Compound; Space group; Case; Theory; Result
Rb2AgCrCl6; R-3; Br substituting for Cl, 1 in 18; LDA; "total magnetization of the cell 9 Bohr magnetons; largest atomic spin magnetic moment 2.841 Bohr magnetons"
trigonal C1 N2 V1 Zr2; P3m1, trigonal; neutral C vacancy, 24-atom supercell, elemental reference states; PBEsol; E_f 0.77 eV
RbSiH3; P21/m; (010) surface, 13.4 Å film; HSE06; conduction band minimum below the vacuum level 1.28 eV
(100)-oriented orthorhombic Mg1 Pd1 Sr1 surface; Pnma, orthorhombic; 7.5 Å thick layer; r2SCAN; electronic density of states near the Fermi level (within about 0.2 eV) 0.411 states/eV per atom